Calculated properties

| Crystal | Space group | Theory | ρ [g/cm3] | Average nearest-neighbor distance [Å] | Length of lattice vector a [Å] | ⟨d⟩ from the Ca site to its 12 NNs [Å] |
|---|---|---|---|---|---|---|
| Ca$_{2}$FeO$_{6}$Te | Fm-3m | PBEsol | 4.859 | 2.135 | 7.892 | 2.790 |